Calculated properties

LC-ωPBE-D3(BJ)/SMD//B3LYP-D4 predicts that the aqueous cleavage of the Si-Sb bond of SiH2(OH)-SbH2 (a cluster model of antimony-doped silicon) by OH⁻ with N(CH3)4⁺ (1 M pre-complexed etchant, +3 explicit H2O, direct reaction, no adduct formed) (remark: this method missed its lab check) has a Gibbs energy of the reactant complex relative to the separated reactants (25 °C) of -16.5 kJ/mol, a Gibbs energy of the first transition state relative to the separated reactants (Si-O forms, Si-Sb breaks and 2 H transfers, 25 °C) of 40.4 kJ/mol, a Gibbs energy of the intermediate relative to the separated reactants (with the bond broken and a new group on the center, 25 °C) of -45.7 kJ/mol, a Gibbs energy of the second transition state relative to the separated reactants (H transfer, 25 °C) of -23.1 kJ/mol and a Gibbs energy of the product complex relative to the separated reactants (25 °C) of -77.3 kJ/mol.

ωB97M-V/C-PCM//B3LYP-D4 predicts that aqueous Si-N bond scission in Si(OH)3-NHSiH3 (a cluster representing silicon nitride) by H3PO4 in the presence of H3O⁺ (with 3 extra water molecules treated explicitly, 1 mol L⁻¹ preassembled etchant, via an associative pathway) (remark: this method missed its lab check) has a Gibbs energy of the reactant complex relative to the separated reactants (25 °C) of 14.0 kJ/mol, a Gibbs energy of the first transition state relative to the separated reactants (Si-O forms, 25 °C) of 44.1 kJ/mol, a Gibbs energy of the intermediate relative to the separated reactants (adduct, 25 °C) of 3.9 kJ/mol, a Gibbs energy of the second transition state relative to the separated reactants (Si-N breaks, 25 °C) of 17.6 kJ/mol and a Gibbs energy of the product complex relative to the separated reactants (25 °C) of -51.4 kJ/mol.

ωB97M-V/SMD//B3LYP-D4 predicts that the aqueous oxidation of the Ge-Ge bond of Ge(OH)2-Ge on an edge of a ten-atom cage cut from germanium and capped with H, as on a (100) face (a cluster model of germanium) by H2O2 (microsolvated by 3 additional waters, 1 mol/L etchant, concerted oxidation) (remark: this method missed its lab check) has a Gibbs energy of the reactant complex relative to the separated reactants (25 °C) of 12.4 kJ/mol, a Gibbs energy of the transition state relative to the separated reactants (2 Ge-O bonds form, Ge-Ge breaks and O-O breaks, 25 °C) of 131.0 kJ/mol and a Gibbs energy of the product complex relative to the separated reactants (25 °C) of -355.2 kJ/mol.

ωB97M-V/SMD//B3LYP-D4 gives HF attack on a Ti(OH)3-OTi(OH)3 cluster representing TiO2 with Ti–O bond rupture in aqueous medium (with 2 extra explicit water molecules and 1 M etchant, route where the new group first attaches to the metal) (remark: this method missed its lab check; includes the metal's uptake of water; the metal may hold too few waters; forms with a further bridge, which can be much lower, were left out) a Gibbs energy of the reactant complex relative to the separated reactants (25 °C) of 0.6 kJ/mol, a Gibbs energy of the first transition state relative to the separated reactants (Ti-F forms, 25 °C) of 17.1 kJ/mol, a Gibbs energy of the intermediate relative to the separated reactants (with the bond whole and a new group other than water on the metal, 25 °C) of -35.8 kJ/mol, a Gibbs energy of the second transition state relative to the separated reactants (Ti-O breaks, 25 °C) of 17.0 kJ/mol and a Gibbs energy of the product complex relative to the separated reactants (25 °C) of -1.2 kJ/mol.

LC-ωPBE-D3(BJ)/SMD//B3LYP-D4 predicts that Si–O bond cleavage in water of the SiON model cluster Si(NH2)2(OH)–OSiH3 by HF2⁻ accompanied by NH4⁺ (with 3 extra water molecules treated explicitly, 1 mol L⁻¹ preassembled etchant, via an associative pathway) (remark: this method missed its lab check) has a Gibbs energy of the reactant complex relative to the separated reactants (25 °C) of 7.2 kJ/mol, a Gibbs energy of the first transition state relative to the separated reactants (Si-F forms, 25 °C) of 34.7 kJ/mol, a Gibbs energy of the first intermediate relative to the separated reactants (adduct, 25 °C) of -28.4 kJ/mol, a Gibbs energy of the second transition state relative to the separated reactants (H transfer, 25 °C) of 5.5 kJ/mol, a Gibbs energy of the second intermediate relative to the separated reactants (adduct, 25 °C) of -30.9 kJ/mol and a Gibbs energy of the third transition state relative to the separated reactants (Si-F forms, 25 °C) of -10.3 kJ/mol.

PBE0-D3(BJ)/SMD//B3LYP-D4 predicts that Si–Si bond scission by HF2⁻ in water for the silicon model cluster Si(SiH3)(OH)2–SiH3 (microsolvated by 4 extra waters, 1 mol/L etchant, associative route) (remark: this method missed its lab check) has a Gibbs energy of the reactant complex relative to the separated reactants (25 °C) of 3.9 kJ/mol, a Gibbs energy of the first transition state relative to the separated reactants (Si-F forms and H transfer, 25 °C) of 44.6 kJ/mol, a Gibbs energy of the first intermediate relative to the separated reactants (adduct, 25 °C) of 30.3 kJ/mol, a Gibbs energy of the second transition state relative to the separated reactants (2 H transfers, 25 °C) of 39.7 kJ/mol, a Gibbs energy of the second intermediate relative to the separated reactants (adduct, 25 °C) of 35.4 kJ/mol and a Gibbs energy of the third transition state relative to the separated reactants (Si-Si breaks, 25 °C) of 48.3 kJ/mol.

ωB97M-V/C-PCM//B3LYP-D4 gives the aqueous cleavage of the Si-N bond of Si(NHSiH3)2(OH)-NHSiH3 (a cluster model of silicon nitride) by HO2⁻ (keeping its O-O bond) (3 further explicit waters, etchant at 1 mol/L, associative path) (remark: this method missed its lab check) a Gibbs energy of the reactant complex relative to the separated reactants (25 °C) of -12.9 kJ/mol, a Gibbs energy of the first transition state relative to the separated reactants (Si-O forms, 25 °C) of 28.9 kJ/mol, a Gibbs energy of the first intermediate relative to the separated reactants (adduct, 25 °C) of 12.2 kJ/mol, a Gibbs energy of the second transition state relative to the separated reactants (H transfer, 25 °C) of 46.3 kJ/mol, a Gibbs energy of the second intermediate relative to the separated reactants (adduct, 25 °C) of 36.1 kJ/mol and a Gibbs energy of the third intermediate relative to the separated reactants (adduct, 25 °C) of 36.1 kJ/mol.

ωB97M-V/C-PCM//B3LYP-D4 predicts that the aqueous cleavage of the Si-O bond of Si(OH)3-OSiH3 (a cluster model of SiO2) by H3PO4 (1 further explicit water, etchant at 1 mol/L, associative path) (remark: this method missed its lab check) has a Gibbs energy of the reactant complex relative to the separated reactants (25 °C) of 14.3 kJ/mol, a Gibbs energy of the first transition state relative to the separated reactants (Si-O forms, 25 °C) of 37.0 kJ/mol, a Gibbs energy of the first intermediate relative to the separated reactants (adduct, 25 °C) of 34.4 kJ/mol, a Gibbs energy of the second transition state relative to the separated reactants (H transfer, 25 °C) of 75.8 kJ/mol, a Gibbs energy of the second intermediate relative to the separated reactants (adduct, 25 °C) of 56.3 kJ/mol and a Gibbs energy of the third transition state relative to the separated reactants (Si-O breaks, 25 °C) of 54.5 kJ/mol.

ωB97M-V/SMD//B3LYP-D4 predicts that the aqueous cleavage of the Si-H bond of SiH3-H by F⁻ with NH4⁺ (with 3 extra water molecules treated explicitly, 1 mol L⁻¹ preassembled etchant, via an associative pathway) (remark: this method missed its lab check) has a Gibbs energy of the reactant complex relative to the separated reactants (25 °C) of 25.7 kJ/mol, a Gibbs energy of the first transition state relative to the separated reactants (Si-F forms, 25 °C) of 59.3 kJ/mol, a Gibbs energy of the intermediate relative to the separated reactants (adduct, 25 °C) of 52.0 kJ/mol, a Gibbs energy of the second transition state relative to the separated reactants (Si-H breaks and H transfer, 25 °C) of 87.2 kJ/mol and a Gibbs energy of the product complex relative to the separated reactants (25 °C) of -28.8 kJ/mol.

ωB97M-V/SMD//B3LYP-D4 gives the wet-etch step in which aqueous OH⁻ breaks the Al-N bond of the AlN cluster model AlCl2(H2O)-NHAl(OH)2(H2O) (3 more waters included explicitly, 1 mol dm⁻³ etchant, proceeds by hydrolysis) (remark: this method missed its lab check; includes the metal's uptake of water; the metal may hold too few waters; forms with a further bridge, which can be much lower, were left out) a Gibbs energy of the reactant complex relative to the separated reactants (25 °C) of -59.2 kJ/mol, a Gibbs energy of the transition state relative to the separated reactants (Al-N breaks, 25 °C) of -20.5 kJ/mol and a Gibbs energy of the product complex relative to the separated reactants (25 °C) of -109.3 kJ/mol.

LC-ωPBE-D3(BJ)/SMD//B3LYP-D4 predicts that the two-HF pathway for Si–N cleavage of the silicon nitride model cluster Si(NH2)(OH)2-NHSiH3 in water (with 3 extra water molecules treated explicitly, 1 mol L⁻¹ preassembled etchant, via an associative pathway) (remark: this method missed its lab check) has a Gibbs energy of the reactant complex relative to the separated reactants (25 °C) of -11.7 kJ/mol, a Gibbs energy of the first transition state relative to the separated reactants (Si-F forms and H transfer, 25 °C) of 9.6 kJ/mol, a Gibbs energy of the first intermediate relative to the separated reactants (adduct, 25 °C) of -39.3 kJ/mol, a Gibbs energy of the second transition state relative to the separated reactants (2 H transfers, 25 °C) of -17.9 kJ/mol, a Gibbs energy of the second intermediate relative to the separated reactants (adduct, 25 °C) of -54.4 kJ/mol and a Gibbs energy of the product complex relative to the separated reactants (25 °C) of -87.3 kJ/mol.

ωB97M-V/SMD//B3LYP-D4 predicts that the aqueous oxidation of the Ga-P bond of Ga(OH)2(H2O)-PH2 (a cluster model of GaP) by H2O2 (6 further explicit waters, etchant at 1 mol/L, multistep oxidation) (remark: this method missed its lab check; includes the metal's uptake of water; the metal may hold too few waters) has a Gibbs energy of the reactant complex relative to the separated reactants (25 °C) of -4.5 kJ/mol, a Gibbs energy of the first transition state relative to the separated reactants (Ga-O forms, 25 °C) of 43.9 kJ/mol, a Gibbs energy of the first intermediate relative to the separated reactants (with the bond whole and a new group other than water on the metal, 25 °C) of -6.2 kJ/mol, a Gibbs energy of the second transition state relative to the separated reactants (H transfer, 25 °C) of 66.6 kJ/mol, a Gibbs energy of the second intermediate relative to the separated reactants (with the bond whole and a new group other than water on the metal, 25 °C) of 12.1 kJ/mol and a Gibbs energy of the product complex relative to the separated reactants (25 °C) of -355.6 kJ/mol.

r2SCAN-D4/SMD//B3LYP-D4 gives the aqueous cleavage of the In-O bond of In(OH)2(H2O)-OSn(OH)3 (a cluster model of an oxide of In, Ga, Zn or Sn, such as IGZO or ITO) by H3PO4 (3 further explicit waters, etchant at 1 mol/L, a path on which the metal first binds the new group) (remark: this method missed its lab check; includes the metal's uptake of water; the metal may hold too few waters; forms with a further bridge, which can be much lower, were left out) a Gibbs energy of the reactant complex relative to the separated reactants (25 °C) of -122.1 kJ/mol, a Gibbs energy of the first transition state relative to the separated reactants (In-O forms, 25 °C) of -119.5 kJ/mol and a Gibbs energy of the product complex relative to the separated reactants (25 °C) of -126.4 kJ/mol.

LC-ωPBE-D3(BJ)/SMD//B3LYP-D4 predicts that the aqueous cleavage of the Ti-O bond of TiF3-OTi(OH)3 (a cluster model of TiO2) by HF with H3O⁺ (3 further explicit waters, etchant at 1 mol/L, its parts already together, a path on which the metal first binds the new group) (remark: this method missed its lab check; includes the metal's uptake of water; the metal may hold too few waters; forms with a further bridge, which can be much lower, were left out) has a Gibbs energy of the reactant complex relative to the separated reactants (25 °C) of -49.1 kJ/mol, a Gibbs energy of the intermediate relative to the separated reactants (with the bond whole and a new group other than water on the metal, 25 °C) of -74.4 kJ/mol and a Gibbs energy of the product complex relative to the separated reactants (25 °C) of -60.3 kJ/mol.

LC-ωPBE-D3(BJ)/SMD//B3LYP-D4 predicts that the aqueous oxidation of the Ge-Ge bond of GeH3-GeH3 (a cluster model of germanium) by peracetic acid with HF (3 additional explicit water molecules, 1 M preassociated etchant, single-step oxidation) (remark: this method missed its lab check) has a Gibbs energy of the reactant complex relative to the separated reactants (25 °C) of 24.6 kJ/mol, a Gibbs energy of the transition state relative to the separated reactants (2 Ge-O bonds form, Ge-Ge breaks, O-O breaks and H transfer, 25 °C) of 183.1 kJ/mol and a Gibbs energy of the product complex relative to the separated reactants (25 °C) of -345.2 kJ/mol.

DLPNO-CCSD(T)/CBS//B3LYP-D4 plus ωB97M-V/SMD solvation predicts that aq. HO2⁻ oxidation of SiH2(SiH3)-SiH3 (Si-Si bond, Si cluster model) (reactants plus 4 explicit H2O, etchant conc. 1 M, multistep oxidative route) (remark: this method missed its lab check) has a Gibbs energy of the reactant complex relative to the separated reactants (25 °C) of 17.8 kJ/mol, a Gibbs energy of the first transition state relative to the separated reactants (Si-O forms, 25 °C) of 37.0 kJ/mol, a Gibbs energy of the intermediate relative to the separated reactants (with the bond whole, 25 °C) of 21.9 kJ/mol, a Gibbs energy of the second transition state relative to the separated reactants (Si-O forms, Si-Si breaks, O-O breaks and H transfer, 25 °C) of 43.7 kJ/mol and a Gibbs energy of the product complex relative to the separated reactants (25 °C) of -499.5 kJ/mol.

r2SCAN-D4/SMD//B3LYP-D4 predicts that the aqueous cleavage of the Si-C bond of Si(OH)F2-CH2SiH3 (a cluster model of SiC or SiCO) by F⁻ with NH4⁺ (3 further explicit waters, etchant at 1 mol/L, its parts already together, associative path) (remark: this method missed its lab check) has a Gibbs energy of the reactant complex relative to the separated reactants (25 °C) of 8.1 kJ/mol, a Gibbs energy of the first transition state relative to the separated reactants (Si-F forms, 25 °C) of 18.3 kJ/mol, a Gibbs energy of the intermediate relative to the separated reactants (adduct, 25 °C) of 4.8 kJ/mol, a Gibbs energy of the second transition state relative to the separated reactants (Si-O forms, Si-C breaks and H transfer, 25 °C) of 121.8 kJ/mol and a Gibbs energy of the product complex relative to the separated reactants (25 °C) of -94.5 kJ/mol.

DLPNO-CCSD(T)/CBS//B3LYP-D4 plus ωB97M-V/SMD solvation gives aqueous-phase Si–H bond scission in Si(OH)3-H by water (aided by NH3) (microsolvated by 3 extra waters, 1 mol/L etchant, associative route) (remark: this method missed its lab check) a Gibbs energy of the reactant complex relative to the separated reactants (25 °C) of 25.8 kJ/mol, a Gibbs energy of the first transition state relative to the separated reactants (Si-O forms and H transfer, 25 °C) of 61.7 kJ/mol, a Gibbs energy of the first intermediate relative to the separated reactants (adduct, 25 °C) of 50.5 kJ/mol, a Gibbs energy of the second transition state relative to the separated reactants (Si-H breaks, 25 °C) of 90.7 kJ/mol, a Gibbs energy of the second intermediate relative to the separated reactants (with the bond broken and a new group on the center, 25 °C) of 59.3 kJ/mol and a Gibbs energy of the third transition state relative to the separated reactants (H transfer, 25 °C) of 61.2 kJ/mol.

ωB97M-V/C-PCM//B3LYP-D4 predicts that the wet-etch step in which the Ge-O bond of the SiGe oxide model Ge(OH)3-OSiH3 is acid-hydrolyzed with aqueous H3O⁺ (microsolvated by 6 extra waters, 1 mol/L etchant, associative route) (remark: this method missed its lab check; probably too high, as the hydronium must stay beside the bond) has a Gibbs energy of the reactant complex relative to the separated reactants (25 °C) of 24.5 kJ/mol, a Gibbs energy of the first transition state relative to the separated reactants (Ge-O forms, 25 °C) of 39.7 kJ/mol, a Gibbs energy of the first intermediate relative to the separated reactants (adduct, 25 °C) of 46.0 kJ/mol, a Gibbs energy of the second intermediate relative to the separated reactants (adduct, 25 °C) of 44.0 kJ/mol, a Gibbs energy of the third transition state relative to the separated reactants (Ge-O breaks and 2 H transfers, 25 °C) of 49.3 kJ/mol and a Gibbs energy of the product complex relative to the separated reactants (25 °C) of 34.7 kJ/mol.

ωB97M-V/SMD//B3LYP-D4 predicts that the oxidation of the Si–Ge bond in the SiGe cluster model Si(GeH3)2(OH)-GeH3 by H2SO5 in aqueous solution (3 additional explicit water molecules, 1 M preassociated etchant, stepwise oxidation) (remark: this method missed its lab check) has a Gibbs energy of the reactant complex relative to the separated reactants (25 °C) of 16.8 kJ/mol, a Gibbs energy of the intermediate relative to the separated reactants (adduct, 25 °C) of 74.4 kJ/mol, a Gibbs energy of the second transition state relative to the separated reactants (Ge-O forms, Si-Ge breaks, O-O breaks and 2 H transfers, 25 °C) of 82.6 kJ/mol and a Gibbs energy of the product complex relative to the separated reactants (25 °C) of -439.5 kJ/mol.

ωB97M-V/C-PCM//B3LYP-D4 predicts that the wet-etch step in which aqueous F⁻ breaks the Hf-N bond of Hf(OH)3-NH2 (a surface cluster model of surface-oxidized hafnium nitride) (with 3 extra explicit water molecules and 1 M etchant, route where the new group first attaches to the metal) (remark: this method missed its lab check; includes the metal's uptake of water; the metal may hold too few waters) has a Gibbs energy of the reactant complex relative to the separated reactants (25 °C) of -121.1 kJ/mol, a Gibbs energy of the first transition state relative to the separated reactants (Hf-F forms, 25 °C) of -88.4 kJ/mol, a Gibbs energy of the intermediate relative to the separated reactants (with the bond whole and a new group other than water on the metal, 25 °C) of -162.5 kJ/mol, a Gibbs energy of the second transition state relative to the separated reactants (Hf-N breaks, 25 °C) of -109.3 kJ/mol and a Gibbs energy of the product complex relative to the separated reactants (25 °C) of -139.2 kJ/mol.

ωB97M-V/C-PCM//B3LYP-D4 gives H2O2 oxidation of the Si–H bond of the Si model cluster SiH(SiH3)2–H in water (concerted (one-step) oxidation with 1 M etchant and no further explicit water molecules) (remark: this method missed its lab check) a Gibbs energy of the reactant complex relative to the separated reactants (25 °C) of 29.6 kJ/mol, a Gibbs energy of the transition state relative to the separated reactants (Si-O forms, H-O forms, Si-H breaks and O-O breaks, 25 °C) of 176.6 kJ/mol and a Gibbs energy of the product complex relative to the separated reactants (25 °C) of -391.9 kJ/mol.

PBE0-D3(BJ)/SMD//B3LYP-D4 gives the aqueous cleavage of the Si-O bond of Si(CH2CH2CF3)(OH)2-OSiH3 (a cluster model of a low-k film or a silane's monolayer) by OH⁻ (3 further explicit waters, etchant at 1 mol/L, associative path) (remark: this method missed its lab check) a Gibbs energy of the reactant complex relative to the separated reactants (25 °C) of -7.9 kJ/mol, a Gibbs energy of the first transition state relative to the separated reactants (Si-O forms, 25 °C) of 51.2 kJ/mol, a Gibbs energy of the intermediate relative to the separated reactants (adduct, 25 °C) of 29.0 kJ/mol, a Gibbs energy of the second transition state relative to the separated reactants (Si-O breaks, 25 °C) of 44.3 kJ/mol and a Gibbs energy of the product complex relative to the separated reactants (25 °C) of -14.5 kJ/mol.

r2SCAN-D4/SMD//B3LYP-D4 gives the oxidation of Si(OH)3-Si(SiH3)2GeH3 (a cluster analogue of SiGe) at its Si-Si linkage by H2O2 in aqueous media (reactants plus 3 explicit H2O, etchant conc. 1 M, multistep oxidative route) (remark: this method missed its lab check) a Gibbs energy of the reactant complex relative to the separated reactants (25 °C) of 8.5 kJ/mol, a Gibbs energy of the intermediate relative to the separated reactants (adduct, 25 °C) of 50.0 kJ/mol, a Gibbs energy of the second transition state relative to the separated reactants (Si-O forms, Si-Si breaks, O-O breaks and H transfer, 25 °C) of 48.5 kJ/mol and a Gibbs energy of the product complex relative to the separated reactants (25 °C) of -495.9 kJ/mol.

ωB97M-V/C-PCM//B3LYP-D4 gives the aqueous-phase attack of the H2F3⁻ ion that cleaves the Si–N bond of Si(NH2)(OH)2-N(SiH3)2 (a cluster representing silicon nitride) (microsolvated by 3 extra waters, 1 mol/L etchant, associative route) (remark: this method missed its lab check) a Gibbs energy of the reactant complex relative to the separated reactants (25 °C) of 9.6 kJ/mol, a Gibbs energy of the first transition state relative to the separated reactants (Si-F forms, 25 °C) of 27.2 kJ/mol, a Gibbs energy of the first intermediate relative to the separated reactants (adduct, 25 °C) of -17.5 kJ/mol, a Gibbs energy of the second transition state relative to the separated reactants (Si-F forms and H transfer, 25 °C) of 14.5 kJ/mol, a Gibbs energy of the second intermediate relative to the separated reactants (adduct, 25 °C) of -14.1 kJ/mol and a Gibbs energy of the third transition state relative to the separated reactants (2 H transfers, 25 °C) of 10.2 kJ/mol.

PBE0-D3(BJ)/SMD//B3LYP-D4 gives the aqueous cleavage of the Ge-Si bond of Ge(SiH3)3-SiH3 (a cluster model of SiGe) by acid hydrolysis with H3O⁺ (3 further explicit waters, etchant at 1 mol/L, dissociative path) (remark: this method missed its lab check) a Gibbs energy of the reactant complex relative to the separated reactants (25 °C) of 30.1 kJ/mol, a Gibbs energy of the first transition state relative to the separated reactants (Ge-Si breaks and 2 H transfers, 25 °C) of 206.4 kJ/mol, a Gibbs energy of the intermediate relative to the separated reactants (with the bond broken and nothing in its place, 25 °C) of 174.2 kJ/mol, a Gibbs energy of the second transition state relative to the separated reactants (Ge-O forms, 25 °C) of 195.7 kJ/mol and a Gibbs energy of the product complex relative to the separated reactants (25 °C) of 71.2 kJ/mol.

ωB97M-V/SMD//B3LYP-D4 gives hydrolysis of the Ge–Si bond in the SiGe cluster model GeH2F-SiH3 by H2O in aqueous solution (pure water, 3 explicit water molecules added, direct reaction, no adduct formed) (remark: this method missed its lab check) a Gibbs energy of the reactant complex relative to the separated reactants (25 °C) of 18.1 kJ/mol, a Gibbs energy of the transition state relative to the separated reactants (Ge-O forms, Ge-Si breaks and 3 H transfers, 25 °C) of 166.1 kJ/mol and a Gibbs energy of the product complex relative to the separated reactants (25 °C) of -6.5 kJ/mol.

r2SCAN-D4/SMD//B3LYP-D4 predicts that the aqueous cleavage of the Si-Si bond of SiF-Si at a corner of a ten-atom cage cut from silicon and capped with H, as on a (111) face (a cluster model of silicon) by HF2⁻ with NH4⁺ (3 further explicit waters, etchant at 1 mol/L, its parts already together, associative path) (remark: this method missed its lab check) has a Gibbs energy of the reactant complex relative to the separated reactants (25 °C) of 27.8 kJ/mol, a Gibbs energy of the first transition state relative to the separated reactants (Si-F forms and H transfer, 25 °C) of 52.7 kJ/mol, a Gibbs energy of the first intermediate relative to the separated reactants (adduct, 25 °C) of 36.3 kJ/mol, a Gibbs energy of the second intermediate relative to the separated reactants (with the bond broken and a new group on the center, 25 °C) of 79.0 kJ/mol, a Gibbs energy of the third transition state relative to the separated reactants (2 H transfers, 25 °C) of 77.8 kJ/mol and a Gibbs energy of the product complex relative to the separated reactants (25 °C) of -67.8 kJ/mol.

r2SCAN-D4/SMD//B3LYP-D4 gives Si-O bond scission in SiF3-OSn(OH)3 (Sn silicate cluster model) by aqueous F⁻ (microsolvated by 3 extra waters, 1 mol/L etchant, associative route) (remark: this method missed its lab check; includes the metal's uptake of water; the metal may hold too few waters; forms with a further bridge, which can be much lower, were left out) a Gibbs energy of the reactant complex relative to the separated reactants (25 °C) of -59.4 kJ/mol, a Gibbs energy of the first transition state relative to the separated reactants (Si-F forms, 25 °C) of -47.3 kJ/mol, a Gibbs energy of the first intermediate relative to the separated reactants (adduct, 25 °C) of -65.2 kJ/mol, a Gibbs energy of the second transition state relative to the separated reactants (2 H transfers, 25 °C) of -49.6 kJ/mol, a Gibbs energy of the second intermediate relative to the separated reactants (adduct, 25 °C) of -63.0 kJ/mol and a Gibbs energy of the third transition state relative to the separated reactants (Si-O forms, 25 °C) of -44.6 kJ/mol.

ωB97M-V/SMD//B3LYP-D4 predicts that the Ge–Ge bond-breaking reaction of N(CH3)4⁺/OH⁻ with GeH(GeH3)2-GeH3, a cluster model for germanium, in water (1 M pre-complexed etchant, +3 explicit H2O, direct reaction, no adduct formed) (remark: this method missed its lab check) has a Gibbs energy of the reactant complex relative to the separated reactants (25 °C) of 25.7 kJ/mol, a Gibbs energy of the intermediate relative to the separated reactants (with the bond broken and a new group on the center, 25 °C) of 76.0 kJ/mol, a Gibbs energy of the second transition state relative to the separated reactants (H transfer, 25 °C) of 103.8 kJ/mol and a Gibbs energy of the product complex relative to the separated reactants (25 °C) of 40.0 kJ/mol.

ωB97M-V/SMD//B3LYP-D4 gives the oxidation of the Ge–Sn bond in the GeSn cluster model GeH2(OH)-SnH3 by H2O2 in aqueous solution (reactants plus 3 explicit H2O, etchant conc. 1 M, multistep oxidative route) (remark: this method missed its lab check) a Gibbs energy of the reactant complex relative to the separated reactants (25 °C) of 23.2 kJ/mol, a Gibbs energy of the first transition state relative to the separated reactants (Ge-O forms and 2 H transfers, 25 °C) of 95.9 kJ/mol, a Gibbs energy of the intermediate relative to the separated reactants (adduct, 25 °C) of 93.0 kJ/mol, a Gibbs energy of the second transition state relative to the separated reactants (Sn-O forms, Ge-Sn breaks and O-O breaks, 25 °C) of 128.2 kJ/mol and a Gibbs energy of the product complex relative to the separated reactants (25 °C) of -342.2 kJ/mol.

ωB97M-V/C-PCM//B3LYP-D4 gives Ge–O bond cleavage of the Ge(GeH3)(OH)2–OGeH3 cluster (native GeOx model) by OH⁻ in water (microsolvated by 3 extra waters, 1 mol/L etchant, associative route) (remark: this method missed its lab check) a Gibbs energy of the reactant complex relative to the separated reactants (25 °C) of 0.8 kJ/mol, a Gibbs energy of the first transition state relative to the separated reactants (Ge-O forms, 25 °C) of 17.1 kJ/mol, a Gibbs energy of the intermediate relative to the separated reactants (adduct, 25 °C) of 5.3 kJ/mol, a Gibbs energy of the second transition state relative to the separated reactants (Ge-O breaks, 25 °C) of 18.0 kJ/mol and a Gibbs energy of the product complex relative to the separated reactants (25 °C) of 3.6 kJ/mol.